First-principles data

Within PBEsol ΔSCF on r2SCAN+rVV10 geometries, a surface Co atom (bonded to 9 Co, and to Se of the adsorbate; 0.1 Å above the adsorbate-free surface's top heavy atom; one of 3 alike) beside reacted H2Se (split into Se (on Co) and 2 × H (on Co)) on pristine Co(0001) (adsorbate coverage of 1.19 per nm²) (remark: its lab check passed, but had no case like this; other products may be lower; about the mean of a spin-split line) is found to have a core-level Co 2p3/2 binding-energy shift (relative to the substrate's own line) of -0.14 eV.